Calculated properties

* ZrInSb2 (Amm2), (010) surface, 7.9 Å film: AM05 computed band gap 0.00 eV